Calculated properties

- Ti3Mn3IrRh2Sn3 (space group Imm2): TM (remark: doubtful: the cell isn't fully relaxed) theoretical bandgap energy 0.2 eV